Calculations on potassium lead manganese chloride (K2PbMnCl6) (C2/m) with r2SCAN+U+rVV10 yield a hole eff. mass (b direction) of 1.6 m0, a hole effective mass along a of 2.0 m0 and a m_h* (⊥ ab plane) of 9.6 m0.
With r2SCAN, we obtain for erbium aluminum oxide (Er3Al5O12) (Ia-3d) a mean atoms-in-molecules (AIM) charge on Er of 2.22 e, a mean atoms-in-molecules (AIM) charge on Al of 2.57 e and a mean atoms-in-molecules (AIM) charge on O of -1.63 e.